Simulation summary

r2SCAN+rVV10 gives ZnV2OTe2 (space group I-4m2) a D_calc of 5.93 g/cm³, a formation energy ΔEcp relative to the most competing phases of 207 meV atom⁻¹ and an energy of cohesion of 4.17 eV per atom.